Calculated properties

At the HSE06 level, the Hf_In–W_In complex in indium gallium zinc oxide InGaZnO4 (P2/m, no. 10) (ordered cation arrangement, In site with 6 O at 2.19 Å average plus In site with 6 O at 2.19 Å average, magnetization 1 μB in charge state +3, 2 μB in charge state +2, metastable geometry in charge state +2) (remark: the pair isn't bound at some charges) shows a mass-weighted displacement ΔQ between charge states +3 and +2 of 4.14 amu^½ Å and a largest atomic displacement between the +3 and +2 charge states of 0.42 Å. At the HSE06 level, the Au_Si–Li_i complex in Si (net spin moment: 2 μB for charge 0, 1 μB for charge -1) (remark: the spin is unsure) shows a mass-weighted displacement ΔQ between charge states 0 and -1 of 1.74 amu^½ Å and a largest atomic displacement between the 0 and -1 charge states of 0.08 Å. According to HISS, a K_Al center in aluminum nitride AlN (net spin moment: 0 μB for charge 0, 1 μB for charge -1) (remark: the spin is unsure; may be a broken-symmetry spin state) has a mass-weighted displacement ΔQ between charge states 0 and -1 of 1.85 amu^½ Å and a largest atomic displacement between the 0 and -1 charge states of 0.19 Å. At the HISS level, the N_O–N_O complex in monoclinic HfO2 (on O bonded to 4 Hf at 2.20 Å on average and O bonded to 4 Hf at 2.20 Å on average, magnetization 1 μB per cell at charge -1 and 0 μB per cell at charge -2, not the lowest-energy form at charge -2) (remark: one charge is never the lowest (negative U); the pair isn't bound at some charges) shows a mass-weighted displacement ΔQ between charge states -1 and -2 of 2.94 amu^½ Å and a largest atomic displacement between the -1 and -2 charge states of 0.12 Å.